crystal, system, functional, d_min(N_molecule–Co_surface) [Å], "d(Hf_mol···O_inh), shortest [Å]", vertical distance of the precursor's Hf above the undisturbed layer's highest heavy atom [Å], q_Bader of the adsorbed molecule [e]
pristine Co(0001), "tetrakis(dimethylamido)hafnium adsorbed on a full inhibitor layer of acetylacetone (enol) (bound by Hacac → C5H7O2* + ½ H2; 2.7 per nm²), less one molecule per cell,, 1.47 nm² surface unit cell", r2SCAN+rVV10, 2.04, 2.13, 0.8, 0.10